At the r2SCAN+SOC level, a neutral vacancy on the vanadium sublattice in NbV$_{2}$C$_{2}$ [R$\bar{3}$m] (35 atoms per supercell, pure elements as reference) (remark: doubtful: it includes the strain energy of another functional's geometry) shows a defect formation energy of 4.07 eV.

According to PBEsol, Fe$_{2}$Pt$_{3}$Al (010) [Cmmm] (17.5 Å slab) has a work function of 4.96 eV.

At the PBEsol level, PtAgBi2 [P-3m1] shows a density of states within about 0.4 eV of the Fermi level of 0.392 states/eV per atom.

According to HSE06, the (010) surface of V2Ni13 [P-1] (11.4 Å film) has a density of states within about 0.2 eV of the Fermi level of 0.595 states/eV per atom.

According to r2SCAN+SOC, Sc incorporated on the Y sublattice in Y$_{3}$Ni$_{2}$AuIn$_{3}$ [P31m] (1 of 9 replaced) has a density of states within about 0.4 eV of the Fermi level of 0.590 states/eV per atom.

At the SevenNet-l3i5 (machine-learned potential) level, SnGe$_{3}$Se$_{3}$Te (11$\bar{2}$0) [R3m] (4.0 Å slab) shows a surface energy of 0.16 J/m².

According to PBEsol+DMFT, Mn incorporated on the Ir sublattice in La$_{2}$IrGe$_{3}$ [Fmmm] (1 of 4 replaced) has a largest lasting moment of a d shell in the paramagnet of 3.360 μB and a largest instantaneous moment of a d shell of 3.529 μB.

According to r2SCAN, the (110) AgMnBr3 surface [#12] (11.5 Å thick film) has a surface energy of 0.16 J/m².

At the SCAN+rVV10 level, Cd incorporated on the Ti sublattice in orthorhombic perovskite BaTiO$_{3}$ (1 of 8 replaced) (remark: doubtful: it includes the strain energy of another functional's geometry) shows a substitution energy of 10.04 eV.

At the r2SCAN level, Fe$_{2}$GeO$_{5}$ (001) [Cmcm] (14.2 Å slab) shows an electron affinity of 6.37 eV.

At the TASK level, YNi$_{4}$Sb$_{2}$ (100) [P4$_{2}$/mnm] (11.1 Å slab) shows a density of states within about 0.2 eV of the Fermi level of 0.803 states/eV per atom.

At the r2SCAN+SOC level, BaSr [P$\bar{3}$m1] shows a density of states within about 0.2 eV of the Fermi level of 1.511 states/eV per atom and a mean Fermi velocity of 2.146 10⁵ m/s.